{"formula": "BaCdSbH", "sg": "P4/nmm", "xc": "r²SCAN+rVV10", "shear modulus of elasticity [GPa]": 22.1, "Young modulus [GPa]": 55.1, "lateral contraction ratio ν": 0.25, "ρ [g/cm3]": 6.19, "K [GPa]": 33.2, "Ranganathan–Ostoja-Starzewski anisotropy index": 1.3}
{"formula": "Tl2CS3", "sg": "C2/c", "xc": "r²SCAN+rVV10", "calculated smallest direct band-gap energy Eg,dir [eV]": 1.85, "bandgap calculated with spin–orbit coupling (SOC) [eV]": 1.61}
{"formula": "stannite Cu2ZnGeS4", "xc": "r²SCAN", "Ge 4p electron count per atom (filled states)": 2.2, "S 3p electron count per atom (filled states)": 4.8, "band center ε_3p − E_VBM of occupied S states [eV]": -4.34}
{"formula": "TbB3O6", "sg": "C2/c", "xc": "r²SCAN", "hole effective mass at 5 degrees from the direction perpendicular to the bc plane [mₑ]": 1.2, "hole effective mass at 5 degrees from the crystallographic c direction [mₑ]": 3.1, "b-axis hole mass mh,b [mₑ]": 5.0}
{"formula": "C10H18CaO5", "sg": "P-1", "xc": "r²SCAN+rVV10 shifted to the HSE06 gap", "photon energy at which the direct absorption coefficient reaches 1 μm⁻¹ [eV]": 7.06, "calculated absorption threshold measured from the band-gap energy [eV]": 0.06, "photon energy at which the direct absorption coefficient reaches 10 μm⁻¹ [eV]": 7.71, "coefficient of direct absorption for 589 nm light [per μm]": 0.00, "ideal solar cell efficiency η (thickness L = 0.5 μm, direct absorption) [%]": 0.0}
{"formula": "LiTl2TaS4", "sg": "C2", "xc": "r²SCAN+rVV10", "calculated smallest direct band-gap energy Eg,dir [eV]": 2.33, "bandgap calculated with spin–orbit coupling (SOC) [eV]": 1.94}
{"formula": "Y5Tc2O12", "sg": "C2/m", "xc": "r²SCAN shifted to the HSE06 gap", "n(0)": 2.49, "optical dielectric constant": 6.21, "n(589 nm)": 2.06, "Δn (long-wavelength limit)": 0.812, "birefringence (λ = 589 nm)": 0.394, "photon energy at which the direct absorption coefficient reaches 1 μm⁻¹ [eV]": 1.32}
{"formula": "Y3RuGa3Sn2", "sg": "P-62m", "xc": "r²SCAN", "L*": 76, "CIE a*": -1, "colour coordinate b*": -6, "chroma (C*ab)": 6}
{"formula": "RbMnPaO5", "sg": "Cc", "xc": "r²SCAN+U", "calculated smallest direct band-gap energy Eg,dir [eV]": 0.97, "bandgap calculated with spin–orbit coupling (SOC) [eV]": 0.86}
{"formula": "Ba4PbSe5", "sg": "I4", "xc": "r²SCAN+rVV10 shifted to the HSE06 gap", "photon energy at which the direct absorption coefficient reaches 1 μm⁻¹ [eV]": 3.22, "calculated absorption threshold measured from the band-gap energy [eV]": 0.29, "photon energy at which the direct absorption coefficient reaches 10 μm⁻¹ [eV]": 3.26, "coefficient of direct absorption for 589 nm light [per μm]": 0.00, "ideal solar cell efficiency η (thickness L = 0.5 μm, direct absorption) [%]": 2.6}
{"formula": "HfPd6Sn", "sg": "P4/mmm", "xc": "r²SCAN", "shear modulus of elasticity [GPa]": 75.9, "Young modulus [GPa]": 199, "lateral contraction ratio ν": 0.31, "ρ [g/cm3]": 12.2, "K [GPa]": 178, "Ranganathan–Ostoja-Starzewski anisotropy index": 0.26}
{"formula": "Zr3CoGa", "sg": "C2/m", "xc": "r²SCAN", "V/N [Å3/atom]": 19.3}
{"formula": "FrRb4Au5", "sg": "P4/mmm", "xc": "r²SCAN", "E_f [eV per atom]": -0.30}
{"formula": "TiMo7", "sg": "R-3m", "xc": "r²SCAN", "unscreened Drude ħω_p [eV]": 6.28, "lowest of the three principal unscreened plasma energies [eV]": 6.15, "lowest volume plasmon energy Ep [eV]": 11.12, "−ε1/ε2 at 633 nm": 0.10, "solar absorptance of an opaque sample [%]": 33, "VLT (10 nm film) [%]": 15}
{"formula": "InSb2Te", "sg": "C2/m", "xc": "r²SCAN+rVV10", "magnitude of e²qQ/h at the Sb site [MHz]": 65.7, "Sb NQR frequency ν_NQR (highest line) [MHz]": 17.5, "electric field gradient (EFG) Vzz at tellurium nuclei [×10²¹ V/m²]": 26.2, "electric field gradient asymmetry η at the tellurium nucleus": 0.20}
{"formula": "ScAgZn", "sg": "P63/mmc", "xc": "r²SCAN", "electric field gradient (EFG) Vzz at zinc nuclei [×10²¹ V/m²]": 9.19, "electric field gradient asymmetry η at the zinc nucleus": 0.00, "magnitude of e²qQ/h at the Zn site [MHz]": 27.1, "Zn NQR frequency ν_NQR (highest line) [MHz]": 8.14}
{"formula": "SrAl2Sb2", "sg": "R-3m", "xc": "HSE06", "calculated smallest direct band-gap energy Eg,dir [eV]": 0.99, "bandgap calculated with spin–orbit coupling (SOC) [eV]": 0.28, "calculated minimum direct band gap with spin-orbit coupling [eV]": 0.96}
{"formula": "Rb3Y3TiSe8", "sg": "R-3m", "xc": "r²SCAN+rVV10", "mean Bader effective charge QB of Rb [e]": 0.80, "mean Bader effective charge QB of Y [e]": 1.96, "mean Bader effective charge QB of Ti [e]": 1.80, "mean Bader effective charge QB of Se [e]": -1.26}
{"formula": "La9In2Sn", "sg": "P4/mmm", "xc": "r²SCAN", "d ln μ/d ln V of the magnetic moment μ": 9.21, "K [GPa]": 38.5}
{"formula": "Ca3Bi2", "sg": "R-3c", "xc": "r²SCAN+rVV10", "Ca–Bi nearest-neighbor distance [Å]": 3.14}
{"formula": "Tl2PdI2Cl4", "sg": "C2/m", "xc": "r²SCAN+rVV10", "hole effective mass at 7 degrees from the direction perpendicular to the bc plane [mₑ]": 0.096, "hole effective mass at 7 degrees from the crystallographic c direction [mₑ]": 7.2, "b-axis hole mass mh,b [mₑ]": 12}
{"formula": "RbAlW2O8", "sg": "P-3m1", "xc": "r²SCAN", "electron effective mass in the ab plane [mₑ]": 5.2, "electron m* (∥ c) [mₑ]": 7.3}
{"formula": "SnTaNbO6", "sg": "Cm", "xc": "r²SCAN shifted to the HSE06 gap", "n(0)": 2.17, "optical dielectric constant": 4.70, "n(589 nm)": 2.25, "Δn (long-wavelength limit)": 0.187, "birefringence (λ = 589 nm)": 0.221, "constringence": 18}
{"formula": "Cs2AgP2O7", "sg": "Cc", "xc": "r²SCAN", "E_f [eV per atom]": -2.08}